DFT results

Compound, Symmetry, Theory, Mean distance from Ag to its 14 nearest neighbours [Å]
TiCu2Ag2Al, Amm2, r2SCAN meta-GGA, 2.861
Co6CuAg2Al6, Fmmm, DFT (PBEsol), 2.856